DFT results

compound	case	theory	remark	stable charge with the Fermi level at the VBM of Si [e]	stable charge with the Fermi level at the CBM of Si [e]
N-vacancy defect near the interface between Si3N4 and Si(001)	at a depth of 0.1 Å in the Si from interface 1	hybrid DFT (HSE06)	one site in one model; shallow levels aren't counted	1	-1
N on Si's site near the interface of SiO2 on Si(001)	at a depth of 2.8 Å in the Si from interface 1	TASK	one site in one model; shallow levels aren't counted; includes a wider rearrangement of the stack	0.00	-1
interstitial H near the interfaces of the ZrO2/SiO2 stack on Si(001)	1.7 Å into the amorphous SiO2 from interface 1, the upper (001) face of Si against SiO2, bonded to 1 O at charge +1, bonded to 1 Si at charge -1	HISS	one site in one model; shallow levels aren't counted; probably a metastable form; its depth differs with its charge	1	-1
interstitial H near the interface of Hf0.5Zr0.5O2/SiO2 on Si(001)	2.8 Å into the amorphous SiO2 from interface 3, the second interface of SiO2 with Hf0.5Zr0.5O2, bonded to 1 O at charge +1, bonded to 1 Hf at charge -1	HISS	one site in one model; shallow levels aren't counted	1	-1
silicon dangling bond with three silicon back bonds near the interface of Al2O3 on SiO2/Si(001)	0.7 Å above the lower Si(001)/SiO2 interface, in the Si, interface 4	HISS	one site in one model; shallow levels aren't counted	1	-1
near-interface dangling-bond defect on a Si atom bonded to three other Si atoms, in La-doped HfO2/SiO2 on (001) silicon	0.7 Å above the lower Si(001)/SiO2 interface, in the Si, interface 4	HISS	one site in one model; shallow levels aren't counted	1	-1
interstitial H in the Si4O5N2/Si(001) interface region	8.2 Å into the Si from interface 2, bonded to 2 Si at charge +1, bonded to 1 Si at charge -1	HISS	one site in one model; shallow levels aren't counted	1	-1
O-vacancy defect near the interface between Al2O3 and Si(001)	within the amorphous Al2O3 layer, 1.4 Å from its boundary with the upper (001) face of Si (interface 1), 2 Al and 1 Si in the site's first coordination shell	DFT (r2SCAN)	one site in one model; shallow levels aren't counted; a nearby site is lower; a lower state of another sort isn't counted	1	0.00
O-vacancy defect near the interface between Si2N2O and Si(001)	site in the amorphous Si2N2O film, 1.8 Å off interface 2, CN = 2 (Si)	TASK	one site in one model; shallow levels aren't counted; a lower state of another sort isn't counted	1	0.00
interstitial H in the HfO2/Si(001) interface region	6.9 Å into the amorphous HfO2 from interface 2, the lower (001) face of Si against HfO2, bonded to 1 O at charge +1, bonded to 2 Hf at charge -1	TASK	one site in one model; shallow levels aren't counted	1	-1